DFT results

RuGe [Pnma, no. 62] by DFT-r2SCAN => ΔHf -0.22 eV atom⁻¹